## a shorted capacitor of wurtzite AlN (0001) between Pt(111) electrodes, 8 cation planes thick, fcc Pt strained to fit the film, abrupt single-domain model, with 1 N removed and 1 O added for each outermost cation at its top interface
r²SCAN+rVV10 results
remark: not checked against measurements; an electrode reconstructed
difference in average electron barrier height of the two interfaces (polarization up minus down): -1.07 eV
net energy change on reversing the polarization from down to up: 1.36 J/m2
top-electrode voltage that equalises the energies of the two polarisation states (to first order): -0.52 V